Compound, Symmetry, Case, Functional, Remark, Result
alpha-Al2O3, -, "Ca-C pair (CaAl–CO), charge -1, spin 1, about C1 symmetry, nucleus: Al with 5 O at 1.87 to 2.03 Å and 1 C at 1.91 Å, 1.91 Å from the atom with the most spin", r²SCAN on HSE06 geometries, the isotropic part lacks core polarization, isotropic component of the aluminum-27 hyperfine interaction -37.1 MHz; ²⁷Al anisotropic hyperfine constant b (A∥ = a + 2b) 0.88 MHz
diamond-cubic Ge, "Fd-3m, No. 227", "S-Bi pair (SGe–BiGe), net spin 1 μB at charge 0 and 0 μB at charge -1", DD-r²SCAN, it has rearranged away from the named sites; one charge is never the lowest (negative U); such values missed their lab check, "E_rel (q = 0, from the q = -1 geometry) 0.31 eV; mean number of phonons emitted (Huang–Rhys factor) on relaxing in charge state 0 from the charge -1 geometry 53; effective harmonic phonon energy of the q = 0 potential energy curve in the 0/-1 configuration coordinate diagram 6 meV; effective harmonic phonon energy of the q = -1 potential energy curve in the 0/-1 configuration coordinate diagram 12 meV; free-to-bound emission linewidth at 0 K (hole capture in charge state -1) 0.11 eV"
3C-SiC, F-43m, "Cr on Si's site, 3C polytype, charge +1, spin 1/2, about D2d symmetry, nucleus: C with 4 Si at 1.88 to 1.89 Å, 3.62 Å from the atom with the most spin, mean of 4 alike", PBEsol on HSE06 geometries, -, A_iso(¹³C) -0.84 MHz; ¹³C anisotropic hyperfine parameter b (A∥ = a + 2b) -0.10 MHz; net spin within the atom's Voronoi cell -0.005 electrons
ZB InP, -, "vacancy-C pair (VP–CP), charge 0, C1 symmetry, local vibrational mode: the 3rd highest of 3, mainly a stretch of In-C", r²SCAN, -, ¹²C→¹³C isotope shift of the harmonic frequency for the defect's C atom -17.8 1/cm
the product complex of the gas-phase ligand exchange AlHCl2 + SiH4 → AlH2Cl + SiH3Cl, -, singlet, PW6B95-D3(BJ)//ωB97X-D3(BJ), not checked against measurements, enthalpy relative to the separated reactants at 298 K 32.1 kJ mol⁻¹
monoclinic HfO2(001) on amorphous SiO2, -, Si atom (bonded to 3 O at 1.63 to 1.66 Å and 1 Si at 2.47 Å; 1.4 Å from the defect's centre; 5.7 Å into the amorphous SiO2 from the interface) at an O vacancy (charge 0; 4.9 Å into the amorphous SiO2 from the interface) in a stack, r²SCAN ΔSCF on HSE06 geometries, atoms' shifts narrowly missed their lab check; one small model of the interface; the frozen core made Si's shifts 12% too large in test molecules, Si 2p core-level shift relative to the same atom in the defect-free structure -0.68 eV
monoclinic HfO2, -, "Cu-S pair (Cu_i–S_O), charge 0, spin 1/2, on the O site with 3 Hf at a mean 2.08 Å, about C1 symmetry, nucleus: O with 4 Hf at 2.14 to 2.28 Å, 3.01 Å from the atom with the most spin", HSE06, this charge is never the stable one, Fermi contact hyperfine coupling a_iso of ¹⁷O -14.6 MHz; electron–nuclear dipolar coupling constant T for ¹⁷O (A∥ = A_iso + 2T) -7.24 MHz; e²qQ/h for ¹⁷O -0.44 MHz; EFG asymmetry parameter η 0.18; net spin within the atom's Voronoi cell 0.067 electrons; PAW-sphere s spin population of the atom 0.002 electrons
pristine β-Si3N4(10-10), -, "C atom (in C2H6N; bonded to 3 H and N; one of 2 alike) of reacted Hf(NMe2)4 (split into C6H17HfN3 (on N and Si), H (on N) and C2H6N (on Si)), coverage 0.76 per nm²", HSE06 ΔSCF on r²SCAN+rVV10 geometries, "its lab check passed, but had no case like this; other products may be lower", "C 1s BE (vs. E_vac of the adsorbate-free surface, one-point calibration to experiment) 291.61 eV"